Relaxed structures from a DFT study of these cases:
- a C dangling bond (backed by three C) with added H near the interface of SiO2 on diamond(111)
- a C dangling bond (backed by three C) near the interface of SiO2 on diamond(111)

They can include metastable forms and reference structures, such as a clean host or a free molecule. Learned potentials proposed many of the starting structures, and made any amorphous part.

A periodic cell (C200H5O66Si24, charge +1), relaxed in r2SCAN:
295
Lattice="10.0686 0 0 1.2586 10.8996 0 0.5318 0.5294 20.6019" pbc="T T T"
C 0.139 0.132 0.695
C 2.669 0.129 0.709
C 5.172 0.113 0.66
C 7.692 0.126 0.684
C 1.395 2.318 0.704
C 3.917 2.314 0.672
C 6.434 2.306 0.675
C 8.969 2.31 0.727
C 2.643 4.506 0.721
C 5.17 4.498 0.692
C 7.7 4.481 0.687
C 10.205 4.486 0.746
C 8.934 6.645 0.729
C 1.38 6.661 0.678
C 3.901 6.689 0.72
C 6.426 6.679 0.704
C 5.169 8.847 0.73
C 7.679 8.835 0.703
C 10.2 8.841 0.673
C 2.662 8.856 0.682
C 2.659 1.584 1.207
C 5.175 1.579 1.163
C 7.695 1.578 1.21
C 10.214 1.582 1.22
C 1.388 3.769 1.243
C 3.914 3.769 1.207
C 6.43 3.763 1.195
C 8.956 3.764 1.242
C 5.166 5.949 1.234
C 7.68 5.933 1.209
C 10.202 5.93 1.239
C 2.643 5.953 1.208
C 1.396 8.121 1.182
C 3.912 8.133 1.226
C 6.421 8.124 1.226
C 8.94 8.114 1.212
C 2.657 10.303 1.229
C 5.177 10.295 1.213
C 7.689 10.297 1.214
C 10.206 10.297 1.187
C 5.178 1.584 2.727
C 6.43 3.763 2.747
C 1.393 8.121 2.744
C 10.205 10.296 2.743
C 2.66 1.587 2.752
C 7.691 1.579 2.75
C 10.212 1.581 2.76
C 1.397 3.761 2.772
C 3.915 3.765 2.752
C 8.944 3.761 2.77
C 2.645 5.948 2.758
C 5.168 5.944 2.765
C 7.682 5.935 2.757
C 10.205 5.942 2.769
C 3.905 8.127 2.765
C 6.43 8.12 2.762
C 8.945 8.12 2.755
C 2.655 10.302 2.763
C 5.178 10.307 2.755
C 7.689 10.301 2.753
C 1.4 0.856 3.273
C 3.925 0.864 3.252
C 6.434 0.857 3.258
C 8.95 0.85 3.264
C 2.657 3.038 3.274
C 5.174 3.036 3.257
C 7.687 3.033 3.27
C 10.206 3.033 3.281
C 1.393 5.216 3.282
C 3.907 5.218 3.27
C 6.426 5.214 3.272
C 8.943 5.214 3.279
C 2.647 7.398 3.272
C 5.167 7.398 3.276
C 7.685 7.392 3.271
C 10.204 7.395 3.271
C 1.392 9.572 3.264
C 3.912 9.579 3.277
C 6.431 9.576 3.271
C 8.947 9.573 3.266
C 1.4 0.861 4.815
C 3.942 0.875 4.785
C 6.438 0.858 4.802
C 8.948 0.851 4.809
C 2.658 3.038 4.815
C 5.176 3.04 4.805
C 7.686 3.033 4.811
C 10.203 3.032 4.817
C 1.393 5.214 4.819
C 3.908 5.216 4.812
C 6.426 5.214 4.812
C 8.942 5.213 4.814
C 2.645 7.393 4.815
C 5.167 7.395 4.814
C 7.686 7.392 4.812
C 10.201 7.393 4.814
C 1.387 9.57 4.809
C 3.916 9.578 4.822
C 6.434 9.577 4.808
C 8.945 9.573 4.811
C 2.684 0.152 5.295
C 1.395 2.309 5.329
C 3.922 2.321 5.323
C 6.431 2.309 5.325
C 8.944 2.302 5.327
C 2.652 4.49 5.333
C 5.168 4.491 5.324
C 7.683 4.487 5.325
C 10.201 4.486 5.329
C 1.388 6.665 5.334
C 3.905 6.667 5.328
C 6.425 6.669 5.326
C 8.941 6.664 5.328
C 2.636 8.848 5.33
C 5.172 8.85 5.324
C 7.687 8.847 5.324
C 10.199 8.842 5.329
C 1.395 11.019 5.325
C 6.448 11.034 5.315
C 8.949 11.025 5.325
C 2.862 0.264 6.776
C 1.392 2.303 6.868
C 3.93 2.333 6.875
C 6.432 2.311 6.871
C 8.94 2.3 6.87
C 2.65 4.487 6.877
C 5.168 4.492 6.868
C 7.682 4.486 6.862
C 10.197 4.479 6.865
C 1.377 6.646 6.879
C 3.903 6.664 6.87
C 6.424 6.669 6.866
C 8.937 6.658 6.867
C 2.592 8.792 6.876
C 7.683 8.847 6.865
C 10.184 8.831 6.876
C 5.17 8.855 6.855
C 6.474 11.041 6.859
C 8.94 11.025 6.874
C 11.426 11.02 6.87
H 3.497 10.316 7.175
C 2.664 1.608 7.393
C 5.182 1.591 7.391
C 7.682 1.575 7.396
C 10.199 1.572 7.392
C 1.39 3.758 7.382
C 3.912 3.773 7.399
C 6.426 3.764 7.377
C 8.938 3.753 7.373
C 2.643 5.937 7.401
C 5.167 5.94 7.383
C 7.676 5.938 7.38
C 10.194 5.926 7.386
C 1.355 8.077 7.41
C 3.892 8.118 7.379
C 6.428 8.126 7.381
C 8.93 8.108 7.38
C 5.242 10.32 7.365
C 7.695 10.3 7.389
C 10.171 10.285 7.397
C 2.413 10.176 7.478
C 2.638 1.571 8.95
C 5.159 1.583 8.937
C 10.186 1.574 8.933
C 1.382 3.755 8.916
C 6.422 3.76 8.912
C 8.934 3.76 8.902
C 5.17 5.939 8.926
C 7.683 5.931 8.922
C 10.186 5.922 8.927
C 3.901 8.125 8.901
C 6.426 8.124 8.924
C 8.932 8.107 8.914
C 5.154 10.305 8.902
C 7.672 10.299 8.942
C 10.176 10.288 8.944
C 7.673 1.576 8.953
C 3.902 3.76 8.957
C 2.64 5.935 8.959
C 1.375 8.093 8.975
C 2.606 10.269 8.955
C 3.887 0.85 9.442
C 7.69 3.035 9.432
C 10.178 3.031 9.421
C 6.431 5.214 9.446
C 8.933 5.201 9.411
C 5.174 7.41 9.399
C 7.677 7.377 9.445
C 3.897 9.566 9.39
C 8.921 9.564 9.444
C 1.368 0.839 9.461
C 8.922 0.848 9.46
C 6.412 0.853 9.473
C 2.635 3.031 9.469
C 5.159 3.033 9.45
C 1.372 5.207 9.46
C 3.906 5.215 9.463
C 2.655 7.393 9.477
C 10.187 7.362 9.457
C 1.354 9.539 9.498
C 6.406 9.574 9.455
H 8.931 5.191 10.496
H 3.915 9.573 10.475
O 3.821 0.824 10.839
O 10.128 3.042 10.817
O 7.739 3.058 10.833
O 5.216 7.478 10.774
O 8.925 9.567 10.85
O 1.387 0.79 10.879
O 8.906 0.846 10.862
O 6.394 0.853 10.897
O 2.619 3.029 10.882
O 5.155 3.026 10.861
O 1.321 5.213 10.882
O 3.926 5.229 10.884
O 6.476 5.214 10.875
O 7.689 7.336 10.86
O 10.188 7.317 10.865
O 2.711 7.454 10.902
O 1.401 9.525 10.896
O 6.351 9.576 10.877
Si 1.317 3.73 11.531
Si 6.454 3.722 11.511
Si 4.026 6.718 11.506
Si 8.945 8.102 11.515
Si 11.405 11.004 11.557
Si 6.349 11.051 11.558
O 4.459 6.8 13.026
O 1.073 3.623 13.092
O 6.529 3.602 13.089
O 9.008 8.265 13.09
O 11.327 10.95 13.139
O 6.177 11.096 13.15
O 7.167 6.78 14.097
Si 5.543 6.562 14.209
Si 8.474 7.701 14.502
Si 5.83 3.626 14.551
Si 4.901 0.785 14.68
O 4.76 2.412 14.662
Si 0.827 3.333 14.662
O 5.145 5.073 14.705
Si 11.504 11.148 14.741
O 0.749 1.747 14.963
O 9.496 3.931 15.212
O 9.746 6.935 15.181
O 6.367 0.553 15.282
O 2.101 4.064 15.332
O 5.118 7.644 15.296
O 2.568 10.134 15.286
O 8.166 8.935 15.514
O 10.123 10.818 15.518
O 5.032 10.954 15.592
O 6.966 3.602 15.682
Si 8.624 10.424 16.001
Si 8.335 4.127 16.329
Si 3.765 10.271 16.364
O 3.186 6.296 16.512
Si 2.365 4.914 16.676
Si 9.844 6.466 16.741
Si 4.405 7.34 16.697
O 8.408 5.677 16.877
O 3.988 8.841 17.106
O 10.957 5.366 17.172
O 10.261 7.768 17.643
O 8.419 10.613 17.599
O 3.274 11.159 17.633
O 8.476 3.249 17.671
O 3.107 3.86 17.662
O 5.511 6.657 17.666
Si 8.297 3.496 19.236
Si 3.181 3.623 19.239
Si 5.672 6.535 19.247
Si 10.633 7.866 19.217
Si 8.259 10.776 19.186
Si 3.208 10.899 19.217
O 5.687 0.582 19.835
O 1.871 7.143 19.848
O 10.715 9.356 19.842
O 0.666 0.677 19.894
O 3.246 0.653 19.907
O 8.235 0.653 19.872
O 6.973 2.825 19.865
O 9.57 2.848 19.941
O 1.901 2.889 19.888
O 4.452 2.858 19.857
O 5.696 5.045 19.867
O 8.284 4.996 19.862
O 3.129 5.076 19.923
O 9.435 7.104 19.942
O 4.423 7.28 19.923
O 6.946 7.261 19.893
O 8.181 9.329 19.893
O 3.242 9.403 19.859
H 5.699 9.374 20.247
H 10.737 5.013 20.263

A periodic cell (C200H5O66Si24, charge +1), relaxed in r2SCAN:
295
Lattice="10.0686 0 0 1.2586 10.8996 0 0.5318 0.5294 20.6019" pbc="T T T"
C 0.132 0.127 0.683
C 2.664 0.123 0.694
C 5.17 0.108 0.651
C 7.687 0.121 0.683
C 1.388 2.317 0.692
C 3.913 2.311 0.662
C 6.43 2.303 0.672
C 8.961 2.307 0.722
C 2.639 4.502 0.72
C 5.167 4.493 0.693
C 7.695 4.477 0.691
C 10.2 4.483 0.746
C 8.931 6.64 0.731
C 1.375 6.655 0.677
C 3.897 6.681 0.714
C 6.423 6.673 0.705
C 2.657 8.848 0.67
C 5.168 8.838 0.719
C 7.676 8.829 0.703
C 10.196 8.836 0.672
C 2.654 1.583 1.19
C 5.173 1.576 1.153
C 7.688 1.573 1.21
C 10.204 1.58 1.206
C 1.383 3.765 1.24
C 3.91 3.765 1.206
C 6.425 3.758 1.198
C 8.951 3.76 1.243
C 2.639 5.947 1.208
C 5.163 5.943 1.234
C 7.676 5.928 1.212
C 10.198 5.925 1.241
C 1.392 8.116 1.179
C 3.909 8.124 1.214
C 6.419 8.118 1.225
C 8.936 8.109 1.214
C 2.651 10.296 1.212
C 5.175 10.288 1.196
C 7.685 10.292 1.213
C 10.201 10.292 1.184
C 2.653 1.587 2.73
C 5.177 1.581 2.715
C 10.198 1.581 2.742
C 1.391 8.116 2.742
C 2.646 10.294 2.74
C 5.178 10.299 2.733
C 10.2 10.292 2.74
C 7.684 1.574 2.752
C 1.392 3.757 2.771
C 3.91 3.76 2.752
C 6.425 3.757 2.751
C 8.939 3.757 2.773
C 2.642 5.942 2.757
C 5.165 5.938 2.767
C 7.678 5.93 2.76
C 10.202 5.938 2.771
C 3.903 8.115 2.75
C 6.427 8.114 2.762
C 8.942 8.115 2.757
C 7.685 10.296 2.753
C 1.381 0.859 3.229
C 3.926 0.861 3.216
C 3.91 9.564 3.24
C 8.942 0.847 3.261
C 6.426 0.85 3.26
C 2.652 3.033 3.27
C 5.167 3.029 3.259
C 7.681 3.028 3.275
C 10.201 3.029 3.281
C 1.391 5.213 3.284
C 3.904 5.212 3.272
C 6.422 5.208 3.276
C 8.94 5.21 3.282
C 2.646 7.393 3.27
C 5.165 7.393 3.276
C 7.683 7.387 3.274
C 10.202 7.391 3.272
C 1.389 9.568 3.258
C 6.428 9.57 3.268
C 8.944 9.569 3.267
C 3.933 0.862 4.746
C 8.942 0.848 4.81
C 1.374 0.857 4.762
C 6.423 0.851 4.811
C 2.652 3.031 4.818
C 5.166 3.026 4.814
C 7.68 3.027 4.817
C 10.202 3.025 4.823
C 1.393 5.211 4.822
C 3.905 5.21 4.816
C 6.422 5.208 4.817
C 8.941 5.209 4.818
C 2.648 7.392 4.815
C 5.164 7.392 4.818
C 7.685 7.389 4.815
C 10.203 7.392 4.816
C 1.389 9.568 4.807
C 3.91 9.556 4.789
C 6.428 9.571 4.811
C 8.944 9.57 4.813
C 3.905 11.019 5.062
C 1.4 2.299 5.333
C 3.901 2.302 5.331
C 6.422 2.3 5.333
C 8.941 2.298 5.333
C 2.651 4.485 5.338
C 5.162 4.481 5.331
C 7.681 4.482 5.33
C 10.203 4.482 5.333
C 1.393 6.667 5.336
C 3.906 6.663 5.333
C 6.424 6.665 5.331
C 8.943 6.663 5.33
C 2.644 8.849 5.327
C 7.686 8.845 5.327
C 10.203 8.843 5.33
C 5.172 8.85 5.331
C 6.422 11.02 5.323
C 8.941 11.022 5.329
C 11.461 11.018 5.321
H 2.774 0.525 6.113
C 1.389 2.296 6.894
C 3.907 2.299 6.903
C 6.422 2.301 6.881
C 8.938 2.3 6.877
C 2.65 4.484 6.884
C 5.164 4.481 6.876
C 7.682 4.483 6.866
C 10.202 4.483 6.87
C 1.394 6.665 6.88
C 3.907 6.661 6.877
C 6.427 6.665 6.872
C 8.944 6.662 6.869
C 2.653 8.843 6.876
C 5.165 8.845 6.878
C 7.686 8.847 6.87
C 10.206 8.843 6.875
C 6.418 11.03 6.882
C 8.94 11.024 6.878
C 11.463 11.028 6.875
C 3.906 11.014 7.16
C 5.164 1.577 7.408
C 7.679 1.572 7.401
C 10.198 1.574 7.399
C 1.392 3.759 7.393
C 3.904 3.76 7.41
C 6.423 3.757 7.384
C 8.94 3.755 7.377
C 2.649 5.939 7.404
C 5.169 5.934 7.389
C 7.681 5.938 7.383
C 10.205 5.938 7.386
C 1.396 8.116 7.402
C 3.906 8.115 7.383
C 6.434 8.124 7.389
C 8.945 8.116 7.38
C 2.631 10.289 7.427
C 5.184 10.286 7.439
C 7.679 10.298 7.396
C 10.203 10.295 7.391
C 2.642 1.606 7.493
C 10.193 1.577 8.948
C 1.386 3.762 8.932
C 6.427 3.759 8.918
C 8.94 3.764 8.906
C 5.177 5.939 8.932
C 7.692 5.933 8.924
C 10.196 5.933 8.925
C 3.912 8.125 8.912
C 6.439 8.121 8.937
C 8.946 8.112 8.912
C 10.2 10.294 8.937
C 2.64 1.597 9.028
C 5.161 1.579 8.96
C 7.679 1.576 8.958
C 3.906 3.763 8.973
C 2.647 5.94 8.963
C 1.398 8.111 8.964
C 2.646 10.284 8.973
C 5.169 10.285 8.975
C 7.682 10.299 8.951
C 7.696 3.036 9.436
C 10.182 3.036 9.43
C 8.942 5.208 9.411
C 5.185 7.407 9.406
C 7.692 7.377 9.447
C 10.205 7.376 9.448
C 3.909 9.558 9.443
C 8.942 9.568 9.439
C 1.379 0.847 9.507
C 8.932 0.85 9.463
C 3.896 0.851 9.495
C 6.421 0.853 9.484
C 2.641 3.05 9.513
C 5.165 3.035 9.462
C 1.376 5.216 9.464
C 3.914 5.219 9.47
C 6.439 5.214 9.45
C 2.665 7.398 9.476
C 1.389 9.557 9.475
C 6.427 9.566 9.489
H 8.94 5.2 10.496
H 3.905 9.534 10.527
O 7.746 3.058 10.836
O 10.129 3.051 10.825
O 5.229 7.475 10.783
O 8.945 9.571 10.846
O 1.385 0.808 10.924
O 3.84 0.822 10.891
O 8.909 0.846 10.866
O 6.409 0.855 10.908
O 5.162 3.029 10.873
O 2.626 3.059 10.924
O 1.318 5.227 10.886
O 3.934 5.236 10.891
O 6.486 5.215 10.879
O 7.71 7.332 10.862
O 10.209 7.33 10.857
O 2.715 7.456 10.904
O 1.42 9.532 10.886
O 6.388 9.565 10.913
Si 6.464 3.724 11.516
Si 1.306 3.751 11.546
Si 4.029 6.726 11.509
Si 8.965 8.107 11.509
Si 6.38 11.043 11.586
Si 11.4 10.995 11.565
O 4.454 6.821 13.032
O 6.544 3.599 13.095
O 1.046 3.652 13.103
O 9.025 8.265 13.085
O 11.301 10.931 13.147
O 6.217 11.083 13.178
O 7.17 6.786 14.087
Si 5.546 6.571 14.202
Si 5.829 3.633 14.549
Si 8.477 7.706 14.492
Si 4.917 0.791 14.697
O 4.763 2.416 14.664
Si 0.818 3.334 14.666
O 5.142 5.079 14.688
Si 11.505 11.143 14.739
O 0.746 1.746 14.953
O 9.489 3.93 15.225
O 9.742 6.936 15.182
O 6.38 0.576 15.313
O 2.097 4.06 15.335
O 5.132 7.647 15.3
O 2.581 10.135 15.274
O 8.165 8.944 15.499
O 10.136 10.812 15.536
O 5.045 10.957 15.604
O 6.953 3.618 15.691
Si 8.633 10.424 16.004
Si 8.327 4.133 16.334
Si 3.771 10.27 16.358
O 3.188 6.298 16.503
Si 2.365 4.918 16.671
Si 9.841 6.467 16.74
Si 4.409 7.339 16.694
O 8.408 5.68 16.887
O 3.991 8.84 17.105
O 10.96 5.372 17.172
O 10.256 7.769 17.644
O 8.427 10.592 17.604
O 3.265 11.156 17.624
O 8.467 3.248 17.672
O 3.11 3.867 17.657
O 5.51 6.65 17.665
Si 8.289 3.497 19.234
Si 3.178 3.624 19.232
Si 5.671 6.528 19.245
Si 10.628 7.861 19.217
Si 8.26 10.767 19.184
Si 3.2 10.893 19.205
O 5.687 0.577 19.826
O 4.449 2.856 19.849
O 1.866 7.137 19.848
O 3.236 9.395 19.847
O 10.71 9.351 19.842
O 3.24 0.647 19.893
O 8.231 0.65 19.873
O 0.659 0.672 19.883
O 6.969 2.822 19.864
O 9.562 2.847 19.937
O 1.895 2.891 19.877
O 5.694 5.039 19.868
O 8.279 4.995 19.866
O 3.126 5.073 19.923
O 9.431 7.1 19.944
O 4.418 7.269 19.918
O 6.942 7.255 19.894
O 8.178 9.323 19.896
H 5.703 9.359 20.236
H 10.73 5.01 20.264

A periodic cell (C200H5O66Si24, charge +1), relaxed in r2SCAN:
295
Lattice="10.0686 0 0 1.2586 10.8996 0 0.5318 0.5294 20.6019" pbc="T T T"
C 0.142 0.128 0.7
C 2.672 0.126 0.714
C 5.175 0.11 0.663
C 7.694 0.122 0.688
C 1.398 2.315 0.711
C 3.924 2.312 0.67
C 6.438 2.303 0.679
C 8.971 2.305 0.733
C 2.651 4.506 0.719
C 5.184 4.501 0.678
C 7.708 4.478 0.689
C 8.941 6.642 0.732
C 1.385 6.659 0.679
C 3.908 6.689 0.717
C 6.434 6.68 0.703
C 5.174 8.847 0.732
C 7.683 8.834 0.706
C 10.204 8.838 0.676
C 2.666 8.854 0.686
C 10.211 4.483 0.753
C 2.664 1.583 1.213
C 5.177 1.574 1.167
C 7.696 1.573 1.216
C 10.215 1.578 1.226
C 1.394 3.766 1.248
C 3.932 3.774 1.19
C 6.438 3.761 1.194
C 8.962 3.76 1.248
C 7.686 5.931 1.212
C 10.208 5.927 1.243
C 2.65 5.952 1.207
C 5.176 5.951 1.229
C 1.4 8.119 1.185
C 3.917 8.132 1.227
C 6.427 8.124 1.228
C 8.944 8.111 1.216
C 2.659 10.302 1.235
C 5.18 10.294 1.218
C 7.691 10.294 1.219
C 10.208 10.293 1.192
C 5.177 1.577 2.735
C 3.953 3.781 2.721
C 6.441 3.761 2.746
C 1.397 8.118 2.747
C 10.203 10.29 2.748
C 2.67 1.585 2.761
C 7.687 1.573 2.756
C 10.208 1.574 2.766
C 1.409 3.764 2.78
C 8.948 3.758 2.776
C 2.654 5.949 2.755
C 5.181 5.95 2.761
C 7.688 5.933 2.76
C 10.21 5.94 2.773
C 3.91 8.126 2.765
C 6.435 8.12 2.765
C 8.948 8.116 2.759
C 2.656 10.3 2.769
C 5.178 10.303 2.76
C 7.688 10.297 2.759
C 2.712 3.059 3.232
C 6.428 0.85 3.267
C 8.941 0.842 3.271
C 1.393 0.858 3.284
C 3.919 0.854 3.269
C 5.189 3.034 3.254
C 7.688 3.028 3.275
C 10.203 3.019 3.292
C 1.401 5.216 3.284
C 3.926 5.229 3.262
C 6.434 5.213 3.274
C 8.948 5.21 3.284
C 2.653 7.397 3.273
C 5.174 7.401 3.277
C 7.689 7.39 3.276
C 10.208 7.392 3.276
C 1.391 9.568 3.269
C 3.914 9.576 3.28
C 6.431 9.574 3.277
C 8.946 9.568 3.272
C 2.876 3.155 4.742
C 1.362 0.812 4.83
C 6.419 0.848 4.814
C 8.922 0.833 4.816
C 3.907 0.854 4.812
H 1.793 2.833 4.756
C 5.194 3.037 4.809
C 7.666 3.027 4.818
C 10.127 3.01 4.839
C 1.402 5.206 4.818
C 3.94 5.243 4.809
C 6.434 5.215 4.816
C 8.944 5.209 4.82
C 2.652 7.391 4.816
C 5.175 7.4 4.817
C 7.688 7.389 4.817
C 10.204 7.386 4.819
C 1.381 9.553 4.814
C 3.909 9.572 4.82
C 6.427 9.573 4.817
C 8.941 9.563 4.817
C 3.938 2.305 5.337
C 6.423 2.299 5.334
C 8.89 2.284 5.343
C 2.692 4.524 5.333
C 5.181 4.491 5.33
C 7.683 4.482 5.332
C 10.199 4.475 5.342
C 1.396 6.662 5.338
C 3.919 6.678 5.331
C 6.43 6.668 5.331
C 8.945 6.66 5.333
C 2.646 8.841 5.332
C 5.171 8.848 5.332
C 7.684 8.843 5.331
C 10.198 8.833 5.335
C 3.904 11.024 5.341
C 6.423 11.025 5.333
C 8.93 11.013 5.334
C 11.429 10.99 5.338
C 1.18 2.167 5.436
C 1.368 2.288 6.906
C 3.901 2.308 6.888
C 6.416 2.299 6.881
C 8.917 2.292 6.887
C 2.659 4.483 6.881
C 5.168 4.484 6.875
C 7.68 4.482 6.869
C 10.197 4.481 6.873
C 1.393 6.66 6.88
C 3.911 6.663 6.875
C 6.428 6.665 6.872
C 8.943 6.658 6.872
C 2.646 8.839 6.872
C 5.168 8.844 6.87
C 7.684 8.842 6.872
C 10.2 8.834 6.88
C 3.903 11.02 6.879
C 6.42 11.023 6.876
C 8.932 11.016 6.883
C 11.444 11.006 6.881
C 2.639 1.569 7.402
C 5.158 1.574 7.399
C 7.666 1.565 7.409
C 10.169 1.554 7.414
C 1.386 3.757 7.382
C 3.907 3.759 7.405
C 6.422 3.755 7.385
C 8.932 3.75 7.382
C 2.65 5.938 7.401
C 5.171 5.934 7.388
C 7.68 5.935 7.386
C 10.203 5.934 7.389
C 1.394 8.11 7.401
C 3.905 8.115 7.378
C 6.431 8.121 7.387
C 8.941 8.11 7.384
C 2.64 10.291 7.389
C 5.165 10.295 7.386
C 7.675 10.294 7.397
C 10.191 10.284 7.398
C 5.152 1.575 8.945
C 10.183 1.567 8.947
C 1.384 3.754 8.918
C 6.422 3.755 8.918
C 8.935 3.759 8.909
C 5.174 5.936 8.93
C 7.689 5.929 8.927
C 10.194 5.928 8.927
C 3.909 8.125 8.905
C 6.434 8.12 8.931
C 8.942 8.107 8.916
C 2.649 10.285 8.926
C 5.153 10.29 8.92
C 7.675 10.293 8.948
C 10.192 10.286 8.939
C 2.634 1.573 8.957
C 7.67 1.569 8.963
C 3.902 3.757 8.961
C 2.646 5.936 8.958
C 1.396 8.106 8.96
C 3.883 0.842 9.449
C 7.689 3.03 9.439
C 10.178 3.028 9.425
C 8.94 5.203 9.414
C 5.18 7.407 9.403
C 7.686 7.375 9.449
C 3.905 9.565 9.411
C 8.935 9.563 9.443
C 1.379 0.835 9.468
C 6.409 0.847 9.481
C 8.923 0.84 9.469
C 2.637 3.029 9.472
C 5.158 3.028 9.455
C 1.377 5.209 9.459
C 3.91 5.213 9.464
C 6.435 5.211 9.451
C 2.664 7.396 9.472
C 10.203 7.372 9.45
C 1.393 9.555 9.456
C 6.41 9.569 9.463
H 8.939 5.195 10.499
H 3.906 9.558 10.495
O 3.82 0.821 10.849
O 10.127 3.046 10.82
O 7.74 3.054 10.839
O 5.226 7.469 10.78
O 8.937 9.568 10.85
O 1.39 0.804 10.89
O 6.392 0.85 10.904
O 8.908 0.837 10.87
O 2.622 3.032 10.886
O 5.154 3.023 10.866
O 1.324 5.213 10.88
O 3.929 5.226 10.884
O 6.481 5.21 10.878
O 7.705 7.33 10.865
O 10.207 7.325 10.859
O 2.714 7.447 10.901
O 1.431 9.529 10.869
O 6.361 9.567 10.89
Si 1.32 3.732 11.531
Si 6.454 3.719 11.514
Si 4.028 6.716 11.504
Si 8.962 8.104 11.511
Si 11.417 10.99 11.548
Si 6.347 11.043 11.562
O 4.459 6.786 13.028
O 1.074 3.634 13.093
O 6.529 3.605 13.094
O 9.022 8.259 13.089
O 11.33 10.927 13.135
O 6.18 11.094 13.158
O 7.17 6.782 14.1
Si 5.546 6.561 14.206
Si 8.479 7.7 14.497
Si 5.832 3.626 14.555
Si 4.902 0.786 14.682
O 4.762 2.413 14.669
Si 0.831 3.328 14.657
O 5.154 5.075 14.721
Si 11.505 11.141 14.729
O 0.752 1.741 14.951
O 9.503 3.926 15.22
O 9.747 6.929 15.184
O 6.365 0.554 15.293
O 2.105 4.057 15.334
O 5.116 7.649 15.29
O 2.566 10.131 15.291
O 8.173 8.934 15.512
O 10.126 10.822 15.517
O 5.032 10.957 15.599
O 6.97 3.594 15.686
Si 8.628 10.424 15.998
Si 8.339 4.121 16.33
Si 3.765 10.271 16.364
O 3.192 6.291 16.518
Si 2.368 4.911 16.673
Si 9.846 6.461 16.741
Si 4.409 7.342 16.691
O 8.413 5.669 16.886
O 3.989 8.841 17.108
O 10.963 5.365 17.175
O 10.263 7.763 17.646
O 8.427 10.608 17.601
O 3.276 11.158 17.638
O 8.481 3.242 17.676
O 3.106 3.856 17.664
O 5.52 6.665 17.661
Si 8.301 3.491 19.237
Si 3.183 3.619 19.238
Si 5.681 6.542 19.239
Si 10.637 7.864 19.217
Si 8.264 10.773 19.185
Si 3.211 10.897 19.219
O 5.691 0.578 19.838
O 10.719 9.353 19.845
O 0.67 0.675 19.9
O 3.247 0.653 19.914
O 8.237 0.652 19.877
O 6.977 2.822 19.87
O 9.573 2.844 19.948
O 1.905 2.888 19.898
O 4.455 2.854 19.858
O 5.71 5.048 19.856
O 8.295 4.992 19.867
O 3.131 5.073 19.924
O 1.876 7.141 19.851
O 9.442 7.101 19.947
O 4.43 7.278 19.921
O 6.955 7.262 19.892
O 8.187 9.328 19.897
O 3.246 9.402 19.863
H 5.704 9.376 20.249
H 10.744 5.006 20.27
